compound & case & theory & remark & result \\
\hline
a-InGaZnO4 cooled at a rate of 270 × 10¹² K/s & O atom (neighbours Zn at 1.93 Å (which has 4 O), Zn at 1.94 Å (3 O), Zn at 1.98 Å (4 O), In at 2.34 Å (6 O)), quenched structure 6, no defects, broadening of 1 eV, energy axis shifted so the ZnO peak matches experiment & r2SCAN with a full core hole & such values missed their lab check; a learned potential made the glass & O K-edge absorption onset at a cross section of 0.25 Mb 531.96 eV; normalized first moment of the O K-edge XAS spectrum over 528–548 eV 538.66 eV; O K-edge XAS peak position (1st of 5 peaks) 534.7 eV; energy of the 2nd of 5 maxima in the oxygen K-edge X-ray absorption spectrum 536.9 eV; position of the 3rd of 5 oxygen K-edge X-ray absorption peaks 541.0 eV; E_peak (O K-edge XAS, peak 4 of 5) 542.7 eV \\
gallium zinc oxide (amorphous, 5 Ga per 1 Zn) & O atom (of a hydroxyl; neighbours Ga at 1.84 Å (which has 4 O), Zn at 2.08 Å (4 O); H at 0.981 Å; 0.98 Å from the defect) at interstitial H (charge +1; as a hydroxyl; nearest metals Ga at 2.4 Å, Zn at 2.5 Å, Ga at 3.0 Å, Ga at 3.1 Å and Ga at 3.2 Å), broadened by 1 eV, energy scale aligned to the experimental peak of ZnO & r2SCAN with half a core hole & such values missed their lab check; a learned potential made the glass & O K-edge absorption onset at a cross section of 0.25 Mb 534.25 eV; normalized first moment of the O K-edge XAS spectrum over 528–548 eV 539.98 eV; O K-edge XAS peak position (1st of 3 peaks) 535.9 eV; energy of the 2nd of 3 maxima in the oxygen K-edge X-ray absorption spectrum 538.6 eV; position of the 3rd of 3 oxygen K-edge X-ray absorption peaks 542.6 eV \\
amorphous oxide with a metal composition of In:Ga:Zn = 1:4:1 & O atom (neighbours Ga at 1.77 Å (which has 4 O), Zn at 1.89 Å (3 O), Zn at 1.97 Å (4 O); 2.94 Å from the defect) at an O vacancy (charge +2; the missing O was bonded to 3 Ga; nearest metals Ga at 2.3 Å, Ga at 2.3 Å, Ga at 2.9 Å, Zn at 3.0 Å and Ga at 3.0 Å), broadened by 1 eV, energy scale aligned to the experimental peak of ZnO & LAK with a full core hole on r2SCAN geometries & such values missed their lab check; a learned potential made the glass; includes a lasting rearrangement of the glass & O K-edge absorption onset at a cross section of 0.25 Mb 531.97 eV; normalized first moment of the O K-edge XAS spectrum over 528–548 eV 538.52 eV; O K-edge XAS peak position (1st of 4 peaks) 534.4 eV; energy of the 2nd of 4 maxima in the oxygen K-edge X-ray absorption spectrum 537.1 eV; position of the 3rd of 4 oxygen K-edge X-ray absorption peaks 539.1 eV; E_peak (O K-edge XAS, peak 4 of 4) 543.4 eV \\
amorphous oxide with a metal composition of In:Ga:Zn = 2:1:3 & O atom (neighbours Ga at 1.91 Å (which has 5 O), Zn at 2.07 Å (4 O), Zn at 2.08 Å (5 O), In at 2.31 Å (6 O), In at 2.43 Å (6 O)), no defects, quench no. 6, restructured to lower energy, spectral broadening 1 eV, energy calibration based on the experimental peak position of ZnO & r2SCAN with a full core hole & such values missed their lab check; a learned potential made the glass & O K-edge absorption onset at a cross section of 0.25 Mb 531.83 eV; normalized first moment of the O K-edge XAS spectrum over 528–548 eV 538.83 eV; O K-edge XAS peak position (1st of 4 peaks) 533.2 eV; energy of the 2nd of 4 maxima in the oxygen K-edge X-ray absorption spectrum 536.3 eV; position of the 3rd of 4 oxygen K-edge X-ray absorption peaks 538.2 eV; E_peak (O K-edge XAS, peak 4 of 4) 541.1 eV \\